Within DFT-PBE, cubic AuCo3N (space group Pm-3m) is found to have a largest atomic moment of 1.37 μB, a magnetisation of 0.91 T, a size of the spin polarisation at Fermi level of 69 % and a lead of parallel spins over the best other order of 65 meV per magnetic atom.
Within DFT (r2SCAN), tetragonal ZnMnSc (space group P4_122) is found to have a largest atomic moment of 3.57 μB, a magnetisation of 0.00 T, a size of the spin polarisation at Fermi level of 0.0 % and a lead of parallel spins over the best other order of -179 meV per magnetic atom.
Within r²SCAN+rVV10, rhombohedral TiZr2I6 (space group R-3m) is found to have a largest atomic moment of 1.51 μB, a magnetisation of 0.00 T and a lead of parallel spins over the best other order of -106 meV per magnetic atom.
Within r²SCAN+U, tetragonal OsCr2O6 (space group P4_2/mnm) is found to have a largest atomic moment of 2.30 μB, a magnetisation of 0.00 T and a lead of parallel spins over the best other order of -32.7 meV per magnetic atom.